First-principles data

## Hg4S3Te (space group R3m, rhombohedral)
r²SCAN results
density: 7.538 g/cm³
mean distance to the nearest neighbour: 2.593 Å
lattice constant a: 4.300 Å
lattice constant c: 42.35 Å
mean distance from the Hg site to its 4 nearest neighbours: 2.643 Å

## MgHg4SSe4 (space group R3m, rhombohedral)
r²SCAN results
density: 6.926 g/cm³
mean distance to the nearest neighbour: 2.613 Å
lattice constant a: 4.308 Å
lattice constant c: 52.55 Å
mean distance from the Hg site to its 4 nearest neighbours: 2.647 Å